Calculated properties

Compound  Symmetry  Case  Method  Result
Al5 Cu3 Ru2  C2/m  -  GGA-PBEsol  average DOS within approximately ±0.2 eV of the Fermi level 0.379 states/eV per atom
(100)-oriented C1 Mo2 N1 Ta2 surface  I$\bar{4}$m2  6.5 Å film  SevenNet-l3i5 (machine-learned potential)  surface energy 1.93 J/m2